Calculated properties

Hf3Zr2N5 (C2/m), neutral N vacancy (next to 3 Hf and 3 Zr), 30-atom cell
functional: PBE
mean outward shift of the defect site's first shell of neighbours: 0.043 Å
largest shift of a host atom: 0.054 Å